First-principles data

Rb3Ba2W2O12As in P-1 by r2SCAN0 => average volume per atom 20.9 Å³ per atom
V4Nb2O9 in P-3c1 by r2SCANh => heat of formation -2.78 eV/atom
Sr4Li in I4/mmm by r2SCAN => mass density 2.39 g/cm^3, atomization energy per atom 1.74 eV/atom
IrLaBa3 in P4/mmm by r2SCAN => average interband ε2 from 800 to 2500 nm 27.4, average 700–1350 nm optical absorption per particle volume for a small spherical nanoparticle in water 7.8 μm² per μm³, average 400–700 nm optical absorption per particle volume for a small spherical nanoparticle in water 25.3 μm² per μm³
D03 Ta3W in Fm-3m, (331) surface by r2SCAN => surface energy γ 3.02 J/m^2
BiAc2O2 in Cmce by r2SCAN+rVV10 => net magnetization 0.00 μB/atom
Li4Bi3 in P4/mmm by r2SCAN => ratio of the second-largest to the largest principal plasma energy 1, fraction of incident solar radiation absorbed by a flat surface 28 %, visible light transmittance of a film 10 nm thick 64 %, plasmonic figure of merit −ε′/ε″ at 633 nm 2.68, reflectance at 633 nm 83 %, polarization contrast in reflectance at 633 nm 4 points
Co4RuBe20Al4Si in R3m by r2SCAN with the gap of HSE06, with independent particles => film extinction coefficient at 365 nm 2.49, film refractive index at 365 nm 3.94
LuVB2O6 in R-3 by HSE06 => computed min. direct gap 3.52 eV, computed band gap with SOC 3.38 eV
orthorhombic zinc germanium nitride by r2SCAN => aa component of the lattice thermal conductivity tensor at 300 K (BTE with r2SCAN force constants) 60.82 W/m·K, lattice thermal conductivity along the b axis at 300 K (BTE, r2SCAN) 62.92 W/m·K, c-axis κ_lat at 300 K from first-principles Boltzmann transport (r²SCAN) 65.20 W/m·K, mean free path above which phonons carry half of the heat at 300 K (Boltzmann transport, r²SCAN) 450.8 nm, κL (avg., isotopically pure, 300 K, r2SCAN-BTE) 68.01 W/m·K, τ_4ph⁻¹/τ_tot⁻¹ for heat-carrying modes (r2SCAN-BTE, T = 300 K) 3.6 %
InZnCdSbTe2 in Cm by DD-r2SCANH with spin-orbit coupling => computed bandgap 1.18 eV
GaOCl in Pbca, (001) surface by r2SCAN => surface energy γ 0.02 J/m^2
BiSnAg2CaLi in P-4m2 by r2SCAN => ratio of the second-largest to the largest principal plasma energy 1, fraction of incident solar radiation absorbed by a flat surface 47 %, visible light transmittance of a film 10 nm thick 62 %, plasmonic figure of merit −ε′/ε″ at 633 nm 0.27, reflectance at 633 nm 37 %, polarization contrast in reflectance at 633 nm 6 points
Re2MoB6 in Cmcm, element: B by r2SCAN, with a core hole => site-averaged boron 1s XPS binding energy calculated with a core hole 187.25 eV, site-to-site spread in B 1s binding energy (max − min) 0.14 eV
Fe3Si in Fm-3m, double counting: fixed, bands: r2scan, kelvin: 600 by r2SCAN+DMFT at 600 K with a fixed double counting, paramagnetic, with an assumed rate for phonons => electrical resistivity at 600 K from dynamical mean-field theory 162 μΩ-cm, paramagnetic DMFT Seebeck coefficient at 600 K -12 μV K⁻¹
TiHf2GeO8 in I-42m by r2SCAN => K0 241 GPa
Sr3PbO4 in Pm-3m by HSE06 (remark: or more) => minimum vertical separation between the two highest valence bands near the VBM (HSE06) 3.00 eV
Rb2Fr2Se in R-3m by r2SCAN => average volume per atom 73.0 Å³ per atom
SnPb2O6 in C2/m by r2SCAN => heat of formation -1.20 eV/atom
K6NaCaSc(CN2)6 in R3m by r2SCAN => mass density 2.32 g/cm^3, energy above the lowest-energy combination of other phases -4 meV atom⁻¹, atomization energy per atom 5.03 eV/atom
K2Au in I4/mcm by r2SCAN => rigidity modulus 6 GPa, modulus of elasticity in tension 16 GPa
Tc15CrZr4MgSc3 in P3m1 by r2SCAN => maximum on-site magnetic moment 2.30 μB, magnetic polarization J 0.05 T, absolute DOS spin polarization at EF 4 %, energy advantage of parallel spin alignment over the best alternative arrangement 8.4 meV per magnetic atom
SrLa2Si6ON10 in P4bm by r2SCAN => computed bandgap 3.19 eV
Hg2GeSe4 in Pc, (230) surface by r2SCAN+rVV10 (remark: perhaps lowered by a distortion) => surface energy γ 0.38 J/m^2
Zr2O in Pnnm, (031) surface by r2SCAN => surface energy γ 1.93 J/m^2
RbTi3Bi5 in P6/mmm by r2SCAN+rVV10 => average volume per atom 29.5 Å³ per atom
W2Hf2SrK3O12 in P-4m2 by r2SCAN+rVV10 => net magnetization 0.00 μB/atom
zinc nitride in R-3c by HSE06 => heat of formation 0.13 eV/atom; vs measured: Zn3N2 (Ia-3): formation enthalpy = -5.4 kcal/mol (298.15 K)
Cr4AlLiO8(311) slab in F-43m by r2SCAN+U (remark: may be polar) => surface energy γ 1.68 J/m^2
AuAg6Li in P4/mmm by r2SCAN => net magnetization 0.00 μB/atom
zinc-blende ZnS, temperature: 300 by r2SCAN => maximum directional lattice thermal conductivity at 300 K from the Boltzmann transport equation with r2SCAN 35.99 W/m·K, κL (avg., isotopically pure, 300 K, r2SCAN-BTE) 40.53 W/m·K, τ_4ph⁻¹/τ_tot⁻¹ for heat-carrying modes (r2SCAN-BTE, T = 300 K) 18.6 %, mean free path above which phonons carry half of the heat at 300 K (Boltzmann transport, r²SCAN) 289.2 nm, aa component of the lattice thermal conductivity tensor at 300 K (BTE with r2SCAN force constants) 35.99 W/m·K, lattice thermal conductivity along the b axis at 300 K (BTE, r2SCAN) 35.99 W/m·K; vs measured: thermal conductivity = 0.27 W/(cm K) (cubic, 300 K)
Ta2Zr3Hf2ZnO16(101) slab in P1 by r2SCAN => surface energy γ 1.43 J/m^2